formula	space group	system	functional	result
thiospinel CuFeCr4S8	-	-	r2SCAN	volumetric mass density 3.99 g cm⁻³; decomposition energy ΔEd (compound minus competing phases) -20 meV atom⁻¹; cohesive energy 4.24 eV per atom
In2TeS	R3m	temperature: 300	r2SCAN+rVV10	highest principal lattice thermal conductivity (LTC) at room temperature from an r2SCAN phonon BTE calculation 9.37 W/m·K; lattice thermal conductivity along the least conductive direction at room temperature (BTE, r2SCAN) 1.34 W/m·K; highest-to-lowest directional ratio of lattice thermal conductivity κl at room temperature obtained by solving the BTE with r2SCAN force constants 6.97; isotopically pure average lattice thermal conductivity at room temperature (r2SCAN, BTE) 6.76 W/m·K; r2SCAN Boltzmann-equation mean phonon linewidth relative to frequency at room temperature 0.9 %; relative coherence contribution to the lattice thermal conductivity at room temperature (BTE, r2SCAN) 0.0 %